Computed values

## Ba2Sb (space group Pnma)
r2SCAN+rVV10 results
theoretical density: 5.28 g/cc
E_compound − E_competing phases: 26 meV per atom
cohesive energy (E_coh): 3.51 eV per atom
density of states at the Fermi level: 0.08 per eV per atom
lab value: Ba2Sb (La2Sb type, I4/mmm): density 5.23 g/cm³ (X-ray diffraction)